{"formula": "hafnium zirconium titanium oxide HfZrTi2O8", "sg": "Pm, monoclinic", "case": "ε_[001] = -2%, uniaxial", "xc": "MACE-MPA-0+D3(BJ) (machine-learned potential)", "mean atomic volume [Å³/atom]": 19.1}